Computed values

1. trigonal LiInTe2 (P-3m1): LDA lowest q = 0 optical phonon frequency ν_opt (minus sign if imaginary) 87.50 cm^-1
2. tetragonal NaCdPS4 (I-4): r²SCAN lowest q = 0 optical phonon frequency ν_opt (minus sign if imaginary) 34.70 cm^-1, average high-frequency dielectric constant 3.959, directionally averaged long-wavelength refractive index 1.990, optical birefringence (extraordinary minus ordinary) -0.012
3. rhombohedral Bi2Sb2STe5 (R3m): r²SCAN+rVV10 lowest q = 0 optical phonon frequency ν_opt (minus sign if imaginary) 16.24 cm^-1
4. monoclinic Gd2In2Se5S (Cm): rVV10 lowest q = 0 optical phonon frequency ν_opt (minus sign if imaginary) 28.27 cm^-1
5. orthorhombic Ga4PNSb2 (Pmm2): r²SCAN lowest q = 0 optical phonon frequency ν_opt (minus sign if imaginary) 33.53 cm^-1
6. tetragonal ZrNi2As2 (I4/mmm): r²SCAN lowest q = 0 optical phonon frequency ν_opt (minus sign if imaginary) 106.4 cm^-1
7. Lu2CrO6 (I-42m), +3% shear strain between [110] and [001]: PBEsol lowest q = 0 optical phonon frequency ν_opt (minus sign if imaginary) 72.61 cm^-1, average high-frequency dielectric constant 4.691, directionally averaged long-wavelength refractive index 2.166
8. cubic LaInF6 (Fm-3m), +2% equibiaxial strain in (001): r²SCAN+D4 lowest q = 0 optical phonon frequency ν_opt (minus sign if imaginary) 46.96 cm^-1, average high-frequency dielectric constant 1.951, directionally averaged long-wavelength refractive index 1.397, optical birefringence (extraordinary minus ordinary) -0.001
9. orthorhombic K3AlP2 (Ibam): r²SCAN+D4 lowest q = 0 optical phonon frequency ν_opt (minus sign if imaginary) 68.88 cm^-1, average high-frequency dielectric constant 5.236, directionally averaged long-wavelength refractive index 2.288
10. hexagonal Y3CuZn2Al3 (P-62m): PET-OMAD-S (machine-learned potential) lowest q = 0 optical phonon frequency ν_opt (minus sign if imaginary) 101.3 cm^-1
11. Ba2SrCu3O6 (C2/m), +1.6% biaxial strain in the (100) plane: PBEsol lowest q = 0 optical phonon frequency ν_opt (minus sign if imaginary) 101.7 cm^-1
12. hexagonal CaCdAsH (P6_3mc), [11-20] axis strained uniaxially by +1.5%: r²SCAN lowest q = 0 optical phonon frequency ν_opt (minus sign if imaginary) 59.32 cm^-1, average high-frequency dielectric constant 8.200, directionally averaged long-wavelength refractive index 2.864
13. orthorhombic Y2ScInN4 (Pmmm): MACE-MPA-0+D3(BJ) (machine-learned potential) lowest q = 0 optical phonon frequency ν_opt (minus sign if imaginary) 20.18 cm^-1
14. β-SeO2, -0.8% equibiaxial strain in (001): rVV10 lowest q = 0 optical phonon frequency ν_opt (minus sign if imaginary) 32.55 cm^-1
15. NbZnIn2 (P4/mmm): MACE-MPA-0 (machine-learned potential) lowest q = 0 optical phonon frequency ν_opt (minus sign if imaginary) 104.3 cm^-1
16. monoclinic AlGa2P2Sb (Cm), +1% equibiaxial strain in (100): r²SCAN lowest q = 0 optical phonon frequency ν_opt (minus sign if imaginary) 79.82 cm^-1
17. AgGa3As2Se2 (P-4m2): r²SCAN lowest q = 0 optical phonon frequency ν_opt (minus sign if imaginary) 31.32 cm^-1, Tr(κL)/3 at 300 K 2.587 W/(m K), κL perpendicular to c at 300 K 3.331 W/(m K), mean κ_lat of the monoisotopic crystal at T = 300 K 2.614 W/(m K)
18. trigonal Sn2PbSi (P3m1), P = 3 GPa: r²SCAN lowest q = 0 optical phonon frequency ν_opt (minus sign if imaginary) 18.78 cm^-1
19. orthorhombic RbMgAuS2 (Cmme): PET-OMAD-S (machine-learned potential) lowest q = 0 optical phonon frequency ν_opt (minus sign if imaginary) 20.83 cm^-1
20. rhombohedral K2H6SiO6 (R-3): r²SCAN lowest q = 0 optical phonon frequency ν_opt (minus sign if imaginary) 115.7 cm^-1, average high-frequency dielectric constant 2.458, directionally averaged long-wavelength refractive index 1.568, optical birefringence (extraordinary minus ordinary) 0.022
21. VW3 (Immm): MACE-MPA-0 (machine-learned potential) lowest q = 0 optical phonon frequency ν_opt (minus sign if imaginary) 154.8 cm^-1
22. tetragonal Cu4ZrS4 (I-42m), +0.8% equibiaxial strain in (110): r²SCAN lowest q = 0 optical phonon frequency ν_opt (minus sign if imaginary) 56.17 cm^-1, average high-frequency dielectric constant 8.033, directionally averaged long-wavelength refractive index 2.834
23. cubic ScRhNiIn (F-43m): HSEsol lowest q = 0 optical phonon frequency ν_opt (minus sign if imaginary) 134.2 cm^-1
24. tetragonal YRh2NiB (P4/mmm), uniaxial ε_[100] = +2%, ε⊥ = 0: r²SCAN lowest q = 0 optical phonon frequency ν_opt (minus sign if imaginary) 70.05 cm^-1
25. orthorhombic Ga3P2Sb (Imm2): PBEsol lowest q = 0 optical phonon frequency ν_opt (minus sign if imaginary) 65.18 cm^-1
26. orthorhombic Cu2ZnSnS2Te2 (Fmm2): LDA lowest q = 0 optical phonon frequency ν_opt (minus sign if imaginary) 55.09 cm^-1
27. Si4GePt3 (R3): MACE-MPA-0 (machine-learned potential) lowest q = 0 optical phonon frequency ν_opt (minus sign if imaginary) 33.44 cm^-1
28. rhombohedral Ag5Sn (R32), biaxially strained by +3.6% in the (10-10) plane, cell otherwise fixed: PBEsol lowest q = 0 optical phonon frequency ν_opt (minus sign if imaginary) 51.44 cm^-1
29. MgSnO3 (Pnma): r²SCAN lowest q = 0 optical phonon frequency ν_opt (minus sign if imaginary) -146.7 cm^-1
30. trigonal LaIrBiO6 (P312): MACE-MPA-0 (machine-learned potential) lowest q = 0 optical phonon frequency ν_opt (minus sign if imaginary) 47.47 cm^-1
31. tetragonal MgHg3Te4 (P-4m2): PET-MAD-S 1.6 (machine-learned potential) lowest q = 0 optical phonon frequency ν_opt (minus sign if imaginary) 16.12 cm^-1
32. Al4P3As (I-42m), +1.2% uniaxial strain along [001]: r²SCAN lowest q = 0 optical phonon frequency ν_opt (minus sign if imaginary) 137.2 cm^-1, Tr(κL)/3 at 300 K 50.34 W/(m K), κL perpendicular to c at 300 K 51.30 W/(m K), κL,c(300 K) 48.41 W/(m K), mean κ_lat of the monoisotopic crystal at T = 300 K 50.34 W/(m K)